Simulation summary

Within r²SCAN with HSE06 band edges, Pb_{Ca} in cubic CaF2 in Fm-3m, No. 225 (in the growth that favours it most, with chemical potentials relative to the elements of 0 eV for Pb and -5.04 eV for Ca) (remark: an unsure finite-size correction; not checked against measurements) is found to have a formation energy with Fermi level at valence band top (charge -3) of 25.78 eV and a formation energy with Fermi level at valence band top (charge -4) of 34.96 eV.
Within HSE06-D3(BJ) on r²SCAN+rVV10 geometries, one O2 molecule on freestanding h-BN monolayer with a 13-atom hole formed by removing the three rings about one B, its 9 dangling-bond rim atoms each capped by one H (in its physisorption well) is found to have a net spin moment of 2 μB and a computed gap between the filled and empty levels at Γ (in a periodic sheet of 92 atoms) of 2.22 eV.